{"compound": "m-hafnium dioxide", "system": "Sn_Hf-Si_Hf associate, charge +1, spin 1/2, about C1 symmetry, nucleus: O with 1 O at 2.14 Å and 3 Hf at 2.14 to 2.18 Å, with the most spin", "method": "r²SCAN on HSE06 geometries", "eQV_zz/h at the ¹⁷O nucleus [MHz]": -8.01, "N↑ − N↓ in the atom's Voronoi cell [electrons]": 0.565}